DFT results

Compound  Symmetry  System  Functional  Remark  Result
CrTiCN  Cm  +1.5% biaxial strain in the (001) plane, other dimensions held  DFT-PBEsol  -  calculated bandgap 0.00 eV
iron nickel oxide (Fe2Ni2O)  Cmmm  -  DFT-PBEsol  -  calculated bandgap 0.00 eV
vanadium iron carbide (VFeC)  P3m1  -  AM05  -  magnetic moment 0.26 μB per atom
ZrSiO4  Pnc2  on the lattice of ZrTiO4  DFT-PBEsol  doubtful  orientationally averaged effective hole mass (harmonic average) 2.303 m_e
pyrite-type Se2Zn  -  -  HSEsol  -  calculated minimum direct band gap 1.756 eV
lanthanum iron zirconium sulfide (La2FeZrS6)  Fm-3m  on the lattice of La2FeTiS6  HSEsol  -  calculated minimum direct band gap 1.230 eV
rubidium platinum palladium carbide (Rb4PtPdC4)  P-3m1  +1.5% biaxial strain in the (0001) plane  PBE0@PBE  -  calculated bandgap 2.97 eV
AuBr2ClNa2  P3m1  -  PET-MAD-S 1.6 (machine-learned potential)  -  mean atomic volume 24.7 A^3/atom